DFT results

Formula & System & Method & Remark & Shortest bond length Al-N [Å] & Longest bond length Al-N [Å] & Bond length Al-N (to the adsorbate) [Å] \\
\hline
clean AlN(10$\bar{1}$0) & surface Al atom (bonded to 3 N, and to N of the adsorbate; 0.1 Å above the adsorbate-free surface's top heavy atom; one of 3 alike) beside reacted ZrCp(NMe2)3 (split into C9H17N2Zr (on Al and N) and C2H6N (on Al)), adsorption density 0.59 nm⁻² & r²SCAN+rVV10 & other products may be lower & 1.79 & 1.92 & 1.99 \\